Computed values

WSi₂ in I4/mmm, #139, free-standing 0.8 nm diameter [100] nanowire, modeled as a periodic W₄Si₈ cell of 12 atoms / RPBE on rescaled r²SCAN geometries / N(E_F): 0.698 states/(eV atom)
NiSi in Pnma, #62, free-standing 0.67 nm thick (010) film, slab of 4 atomic layers, ordered N adlayer (3.5 atoms/nm²) on the top surface / PBEsol on rescaled r²SCAN geometries / density of states at the Fermi energy per conductor atom: 0.302 states/(eV atom)
Ta₂N in P-3m1, #164, randomly placed Mo atoms on Ta sites, Ta-site fraction 18%, overall site fraction 12.1/100 / PBEsol (remark: a cell changed shape, which a film might not allow) / N(E_F): 0.46 states/(eV atom)
VSi₂ in P6₂22, #180, antisite disorder, chemical long-range order 0.76 on a scale from 0 for random to 1 for ordered / r²SCAN on PBEsol geometries / N(E_F): 0.46 states/(eV atom) / per-atom energy increase over the pristine crystal: 0.222 eV per atom
RuAl in Pm-3m, randomly placed Ru vacancies, 11.8 per 100 lattice sites, or 24% of the Ru sites / PBEsol / N(E_F): 0.67 states/(eV atom)
Ru in P63/mmc, free-standing 0.94 nm thick (10-10) film, 8 atomic layers, both faces Ru-terminated and cut 0.78 Å above the next layer / r2SCAN (remark: magnetic here, unlike the bulk, perhaps spuriously; functionals differ widely on its moments) / N(E_F): 1.03 states/(eV atom)
PdSi in Pnma, #62, antisite disorder, chemical long-range order 0.75 on a scale from 0 for random to 1 for ordered / r²SCAN on PBEsol geometries (remark: a cell changed shape, which a film might not allow) / N(E_F): 0.28 states/(eV atom) / per-atom energy increase over the pristine crystal: 0.144 eV per atom
Co in P6₃/mmc, #194, free-standing 0.98 nm diameter [2-1-10] nanowire, 18 atoms per unit cell / r²SCAN on rescaled PBEsol geometries (remark: a lower magnetic state may have been missed) / N(E_F): 0.892 states/(eV atom)
TiSi₂ in Fddd, #70, free-standing 0.64 nm thick (001) film, a < b < c setting, 3 atomic planes, ordered N adatoms on the top face, coverage 5.1 nm⁻² / r2SCAN / density of states at the Fermi energy per conductor atom: 0.387 states/(eV atom)
RuSi in Pm-3m, #221, free-standing 0.21 nm thick (110) film, 1-atom-thick layer / r2SCAN (remark: magnetic here, unlike the bulk, perhaps spuriously) / N(E_F): 0.501 states/(eV atom)
TaP in I4₁md, #109, free-standing 0.77 nm diameter [110] nanowire, modeled as a periodic Ta₇P₇ cell of 14 atoms / PBEsol + non-self-consistent spin-orbit coupling on rescaled r²SCAN geometries (remark: partly reconstructed from the ideal cut) / N(E_F): 0.591 states/(eV atom)
MoSi₂ in I4/mmm, #139, randomly placed interstitial H atoms, 3.2 defects per 100 lattice sites / PBEsol / N(E_F): 0.12 states/(eV atom)
CoSi₂ in Fm-3m, #225, free-standing 1.24 nm thick (100) film, 9 atomic layers, Si-terminated on both sides, ordered Cl adlayer of 7.1 atoms/nm² on the top surface / r2SCAN / density of states at the Fermi energy per conductor atom: 0.383 states/(eV atom)
RhSi in Pnma, #62, randomly placed Si atoms on Rh sites, Rh-site fraction 12%, overall site fraction 6.0/100 / r²SCAN on PBEsol geometries (remark: a cell changed shape, which a film might not allow) / N(E_F): 0.23 states/(eV atom)
Pd₂Si in P-62m, #189, randomly placed Pd atoms on Si sites, Si-site fraction 10%, overall site fraction 3.2/100 / LDA on PBEsol geometries (remark: many defects may have changed form on relaxing) / N(E_F): 0.33 states/(eV atom)
NbP in I41md, free-standing 0.99 nm diameter [100] nanowire, 16 atoms per repeat, as Nb8P8 / PBEsol on rescaled r²SCAN geometries / N(E_F): 0.734 states/(eV atom)
Au in Fm-3m, #225, free-standing 1.33 nm diameter [110] nanowire, 23 atoms per unit cell / PBEsol on rescaled r²SCAN geometries / N(E_F): 0.281 states/(eV atom)
Rh in Fm-3m, free-standing 3.04 nm thick (100) film, 16 atomic layers / PBEsol + non-self-consistent spin-orbit coupling on rescaled r²SCAN geometries / N(E_F): 1.36 states/(eV atom)
Ir in Fm-3m, #225, free-standing 0.22 nm thick (111) film, 1-atom-thick layer / RPBE on rescaled r²SCAN geometries (remark: the relaxation wasn't fully converged) / N(E_F): 2.26 states/(eV atom)
CoAl in Pm-3m, #221, free-standing 4.99 nm thick (110) film, 25-atomic-layer-thick film / PBEsol / N(E_F): 0.354 states/(eV atom)
Ta in Im-3m, #229, randomly placed interstitial O atoms, 3.0 defects per 100 lattice sites / PBEsol / N(E_F): 1.1 states/(eV atom)
Al₃Ir in P6₃/mmc, #194, randomly placed Al vacancies, Al-site fraction 8%, overall site fraction 6.2/100 / LDA on PBEsol geometries (remark: the perfect host distorts too) / N(E_F): 0.19 states/(eV atom)
NbSi₂ in P6₂22, #180, randomly placed Nb atoms on Si sites, Si-site fraction 9%, overall site fraction 5.8/100 / LDA on PBEsol geometries / N(E_F): 0.41 states/(eV atom)
NiSi₂ in Fm-3m, #225, free-standing 0.62 nm thick (111) film, 6-atomic-layer slab, Si-terminated on both sides, unrelaxed spacing of 0.78 Å to the subsurface Ni layer, ordered N adlayer of 8 atoms/nm² on the top surface / PBEsol on rescaled r²SCAN geometries / density of states at the Fermi energy per conductor atom: 0.271 states/(eV atom)
RhAl in Pm-3m, #221, antisite disorder, chemical long-range order 0.91 on a scale from 0 for random to 1 for ordered / r²SCAN on PBEsol geometries / N(E_F): 0.32 states/(eV atom) / per-atom energy increase over the pristine crystal: 0.123 eV per atom
PtSi in Pnma, randomly placed Si vacancies, 6.0 per 100 lattice sites, or 12% of the Si sites / r²SCAN on PBEsol geometries (remark: the perfect host distorts too; a cell changed shape, which a film might not allow) / N(E_F): 0.23 states/(eV atom)
Al in Fm-3m, #225, free-standing 0.69 nm thick (111) film, 3-atomic-layer-thick film / PBEsol on rescaled r²SCAN geometries / N(E_F): 0.428 states/(eV atom)
Ni₂Al₃ in P-3m1, #164, randomly placed Al vacancies, Al-site fraction 10%, overall site fraction 6.0/100 / r²SCAN on PBEsol geometries / N(E_F): 0.35 states/(eV atom)
Al₃Sc in Pm-3m, #221, free-standing 1.89 nm thick (111) film, 8-atomic-layer-thick film / r2SCAN / N(E_F): 0.365 states/(eV atom)
Al₃Hf in I4/mmm, #139, randomly placed Hf vacancies, DO22 structure, 6.2 defects/100 lattice sites = 25% of Hf positions / r²SCAN on PBEsol geometries / N(E_F): 0.35 states/(eV atom)
TiN in Fm-3m, #225, free-standing 1.48 nm thick (100) film, 7-atomic-layer-thick film / RPBE on rescaled r²SCAN geometries / N(E_F): 0.467 states/(eV atom)
Mo₃Si in Pm-3n, #223, randomly placed Mo atoms on Si sites, Si-site fraction 12%, overall site fraction 3.1/100 / PBEsol / N(E_F): 0.53 states/(eV atom)